Simulation summary

| compound | space group | theory | calculated energy band gap [eV] |
|---|---|---|---|
| CsGeF3 | R3c | evGW0@PBEsol | 7.23 |
| Cd3Hg3Se2Te4 | Cm | CAM-B3LYP | 2.98 |